DFT results

r2SCAN meta-GGA predicts that the 119Sn Mössbauer spectrum of intermetallic Pd15AuSn4 [P4/mmm, #123] has a mean isomer shift against CaSnO3 or SnO2 of 1.64 mm/s.
r2SCAN+rVV10 predicts that the 119Sn Mössbauer spectrum of bismuth tin sulfide Bi2SnS4 [C2/m, #12] has a mean isomer shift against CaSnO3 or SnO2 of 3.88 mm/s.
r2SCAN meta-GGA predicts that the 119Sn Mössbauer spectrum of intermetallic Ba2LaPt4Sn3 [P-4m2, #115] has a mean isomer shift against CaSnO3 or SnO2 of 1.75 mm/s.
r2SCAN+rVV10 predicts that the 119Sn Mössbauer spectrum of CuTiSn2S5 [Cmc21] has a mean isomer shift against CaSnO3 or SnO2 of 3.15 mm/s.
r2SCAN meta-GGA gives the 119Sn Mössbauer spectrum of ordered RhSn0.75Ge0.25 [Pm, #6] a mean isomer shift against CaSnO3 or SnO2 of 1.76 mm/s.
r2SCAN meta-GGA predicts that the 119Sn Mössbauer spectrum of intermetallic Ba2AgIn4Sn3 [P-4m2, #115] has a mean isomer shift against CaSnO3 or SnO2 of 2.13 mm/s.
r2SCAN meta-GGA predicts that the 119Sn Mössbauer spectrum of intermetallic SrMg2Sn4 [C2/c, #15] has a mean isomer shift against CaSnO3 or SnO2 of 2.29 mm/s.
r2SCAN meta-GGA gives the 119Sn Mössbauer spectrum of intermetallic NiRh2Sn4 [R-3m, #166] a mean isomer shift against CaSnO3 or SnO2 of 1.87 mm/s.
r2SCAN meta-GGA predicts that the 119Sn Mössbauer spectrum of intermetallic Sr2MgCu4Sn3 [P-4m2, #115] has a mean isomer shift against CaSnO3 or SnO2 of 1.80 mm/s.
r2SCAN meta-GGA predicts that the 119Sn Mössbauer spectrum of La2Mg2Sn3 [C2/m] has a mean isomer shift against CaSnO3 or SnO2 of 1.98 mm/s.
r2SCAN meta-GGA predicts that the 119Sn Mössbauer spectrum of intermetallic ZrTi12Sn3 [Pmmm, #47] has a mean isomer shift against CaSnO3 or SnO2 of 1.51 mm/s.
r2SCAN meta-GGA gives the 119Sn Mössbauer spectrum of intermetallic Y2Pt4ZnSn3 [P-4m2, #115] a mean isomer shift against CaSnO3 or SnO2 of 1.46 mm/s.
r2SCAN meta-GGA gives the 119Sn Mössbauer spectrum of LaNpSn6 [P4/mmm] a mean isomer shift against CaSnO3 or SnO2 of 2.44 mm/s.
r2SCAN meta-GGA predicts that the 119Sn Mössbauer spectrum of intermetallic Sr3AgSn3 [C2/m, #12] has a mean isomer shift against CaSnO3 or SnO2 of 1.96 mm/s.
r2SCAN meta-GGA predicts that the 119Sn Mössbauer spectrum of intermetallic Ba3Cu2Sn7 [Cmmm, #65] has a mean isomer shift against CaSnO3 or SnO2 of 2.33 mm/s.
r2SCAN meta-GGA predicts that the 119Sn Mössbauer spectrum of intermetallic La3Sn7 [Cmmm, #65] has a mean isomer shift against CaSnO3 or SnO2 of 2.35 mm/s.
r2SCAN meta-GGA predicts that the 119Sn Mössbauer spectrum of intermetallic Sr3Pd2Sn9 [Immm, #71] has a mean isomer shift against CaSnO3 or SnO2 of 2.34 mm/s.
r2SCAN meta-GGA gives the 119Sn Mössbauer spectrum of intermetallic Sr2FeCuSn4 [Amm2, #38] a mean isomer shift against CaSnO3 or SnO2 of 1.95 mm/s.
r2SCAN meta-GGA predicts that the 119Sn Mössbauer spectrum of intermetallic HfCo2Sn2 [Pmmn, #59] has a mean isomer shift against CaSnO3 or SnO2 of 1.54 mm/s.
r2SCAN meta-GGA gives the 119Sn Mössbauer spectrum of Sr4Sn3O10 [I4/mmm] a mean isomer shift against CaSnO3 or SnO2 of -0.02 mm/s.
r2SCAN meta-GGA predicts that the 119Sn Mössbauer spectrum of intermetallic Zr3Cu4Sn4 [Immm, #71] has a mean isomer shift against CaSnO3 or SnO2 of 1.56 mm/s.
r2SCAN meta-GGA gives the 119Sn Mössbauer spectrum of intermetallic Ca2Ir3AgSn4 [P-4m2, #115] a mean isomer shift against CaSnO3 or SnO2 of 1.61 mm/s.
r2SCAN meta-GGA predicts that the 119Sn Mössbauer spectrum of intermetallic Sr2AuZnSn2 [P-6m2, #187] has a mean isomer shift against CaSnO3 or SnO2 of 1.81 mm/s.
r2SCAN meta-GGA predicts that the 119Sn Mössbauer spectrum of Ca3Ag6Sn5 [Immm] has a mean isomer shift against CaSnO3 or SnO2 of 1.95 mm/s.
r2SCAN meta-GGA gives the 119Sn Mössbauer spectrum of intermetallic IrSn4 [P3_121, #152] a mean isomer shift against CaSnO3 or SnO2 of 2.21 mm/s.
r2SCAN meta-GGA predicts that the 119Sn Mössbauer spectrum of intermetallic Sr2RhPt3Sn4 [P-4m2, #115] has a mean isomer shift against CaSnO3 or SnO2 of 1.69 mm/s.
r2SCAN meta-GGA predicts that the 119Sn Mössbauer spectrum of intermetallic Ba2Ag3InSn4 [P-4m2, #115] has a mean isomer shift against CaSnO3 or SnO2 of 2.11 mm/s.
r2SCAN meta-GGA gives the 119Sn Mössbauer spectrum of LaMgSn6 [P4/mmm] a mean isomer shift against CaSnO3 or SnO2 of 2.56 mm/s.
r2SCAN meta-GGA predicts that the 119Sn Mössbauer spectrum of intermetallic Ca4MgSn3 [I4/mcm, #140] has a mean isomer shift against CaSnO3 or SnO2 of 1.90 mm/s.
r2SCAN meta-GGA predicts that the 119Sn Mössbauer spectrum of intermetallic Ca3Al2Sn4 [C2/m, #12] has a mean isomer shift against CaSnO3 or SnO2 of 1.99 mm/s.
r2SCAN meta-GGA gives the 119Sn Mössbauer spectrum of barium tin germanide Ba2Sn3Ge2 [C2/m, #12] a mean isomer shift against CaSnO3 or SnO2 of 2.46 mm/s.
r2SCAN meta-GGA gives the 119Sn Mössbauer spectrum of intermetallic Pd12AuSn3 [P4/mmm, #123] a mean isomer shift against CaSnO3 or SnO2 of 1.61 mm/s.